When a Zn atom (bonded to 4 O; 3.23 Å from the defect) at interstitial H (charge +1; as a hydroxyl; nearest metals Ga at 2.3 Å, Zn at 2.5 Å, In at 2.6 Å, Ga at 3.0 Å and In at 3.2 Å) in In-Ga-Zn oxide (amorphous, 2:3:1 metal atomic ratio) is calculated with r2SCAN (remark: such values missed their lab check; a learned potential made the glass; the sign means little, as η is near 1), the ⁶⁷Zn quadrupolar coupling constant C_Q is -7.0 MHz and the EFG tensor asymmetry is 0.98.